Simulation summary

* rhombohedral Bi₂S₇Sr₄ [R3̄m], point defect V_S⁰, under sulfur-rich conditions: HSE06+D3 formation enthalpy 2.2 eV
* monoclinic BaBi₄CsO₁₈Rb₅Zr₄ [P2/m]: r2SCAN meta-GGA bulk modulus B 41 GPa
* orthorhombic AlGaN₂ [Pmc2₁]: HSE06 hybrid DFT calculated min. direct gap 4.42 eV
* Na4BaTi2Si10B2O30 [P-1]: r²SCAN+rVV10 shear modulus μ 53 GPa, modulus of elasticity 132 GPa